| Crystal | System | Functional | Remark | Result |
|---|---|---|---|---|
| OH-terminated α-cristobalite SiO2(101), 4.9 single SiOH/nm² | reaction O-H* + SiMe3Cl + H2O → O-SiMe3* + HCl + H2O (first ligand exchange), 1.63 nm² cell | r2SCAN+rVV10 | this method missed its lab check on barriers | transition-state energy relative to the adsorbed state 1.16 eV; ETS − E(separated reactants) -0.15 eV; ΔE‡_rev (referenced to an intermediate) 1.14 eV |
| Si(100)(2×1)-F, one F atop each dimer atom | etch step F(g) → F (on its neighbour Si), with the surface's Si-Si parted (the first reaction of F• near the Si-Si back bond of (*Si)2SiF2; once the site has reacted with 1 F2), 1.18 nm² cell | r2SCAN+rVV10 | this method missed its lab check on barriers; another bond may react more easily; no saddle was found; semilocal DFT tends to lower or remove radicals' barriers | activation barrier relative to the initial state 0.00 eV |